Task: estimate the r2SCAN shifted to the HSE06 gap result for Rb₂Si₄O₉ (P6₃/m, #176).
Answer: absorption threshold for vertical transitions at α = 1 μm⁻¹ 7.94 eV, calculated absorption onset relative to the band gap 1.28 eV, absorption threshold for vertical transitions at α = 10 μm⁻¹ 8.96 eV, α_dir(589 nm) 0.00 per μm and ideal solar cell efficiency η (thickness L = 0.5 μm, direct absorption) 0.0 %

Task: estimate the r²SCAN result for Ag₂F₃ (P4mm, #99).
Answer: calculated band-gap energy 0.00 eV

Q: What does r²SCAN give for CrPd5Te (P4/mmm)?
A: The single-crystal elastic constant C11 is 181 GPa, the single-crystal elastic constant C12 is 115 GPa, the single-crystal elastic constant C13 is 126 GPa, the single-crystal elastic constant C33 is 186 GPa, the single-crystal elastic constant C44 is 65.4 GPa and the single-crystal elastic constant C66 is 59.1 GPa.

Task: estimate the r²SCAN result for Mg₄Au₃Ge (P4/mmm, #123).
Answer: avg. Bader vol. (Mg) 5.9 Å3, avg. Bader vol. (Au) 29.7 Å3 and avg. Bader vol. (Ge) 30.5 Å3

Task: estimate the r2SCAN+rVV10 result for Pb3Bi2Se2S4 (R-3m).
Answer: splitting of the top two valence bands 0.26 eV

Q: What does r²SCAN give for Ba2V2OSe2F2 (I4/mmm)?
A: The distance to the convex hull is 2 meV/atom, the cohesive energy is 5.23 eV atom⁻¹ and the ρ is 5.69 g/cc.

Q: What does r²SCAN give for Ba₂ZnSc(BO₃)₃ (P1̄, #2)?
A: The E_form is -2.94 eV atom⁻¹.

Task: estimate the r²SCAN result for Fe₃Pt (Immm, #71).
Answer: total magnetic moment per atom 2.29 μB per atom
Experiment gives Fe3Pt (Cu3Au type, Pm-3m) a saturation moment per atom of 2.24 μB (0 K, ordered state).

Task: estimate the r²SCAN result for BaCaLaBiO6 (P-1).
Answer: ratio of bulk modulus to shear modulus 2.61, v_l 5.22 km s⁻¹, transverse speed of sound 2.62 km s⁻¹, average acoustic velocity 2.94 km s⁻¹, Θ_D 348 K and amorphous limit of the lattice thermal conductivity 0.92 W/(m·K)

Task: estimate the r²SCAN result for YbSi₂ (I4₁/amd, #141).
Answer: average Bader charge of Yb 1.37 e and average Bader charge of Si -0.69 e

Q: What does r²SCAN give for Na₃BiPu₂S₆ (C2/m, #12)?
A: The maximum local spin magnetic moment μ_spin within a sphere is 4.74 μB.

Q: What does r2SCAN shifted to the HSE06 gap give for Sr3V2S8 (R-3m)?
A: The refractive index for 589 nm light polarised normal to the c axis is 3.60 and the c-axis refractive index at 589 nm is 3.06.

Q: What does r²SCAN give for Y₅CSe₄ (I4/mmm, #139)?
A: The volume-normalized absorption cross section of a small nanosphere in water (400–700 nm) is 19 μm²/μm³ and the volume-normalized absorption cross section of a small nanosphere in water (700–1350 nm) is 18 μm²/μm³.

Task: estimate the r²SCAN result for Ba3Au2Al7 (R-3m).
Answer: incompressibility 55 GPa

Task: estimate the r2SCAN+rVV10 result for Rb4BeSb2 (R-3m).
Answer: basal-plane hole effective mass 2.6 m_0 and hole effective mass along c 6.0 m_0

Q: What does r²SCAN give for Mg2CuGa6 (C2/m)?
A: The color coordinate L* is 91, the a* is 0.00, the b* (CIELAB color) is 0.00 and the chroma in the CIE L*a*b* colour space is 1.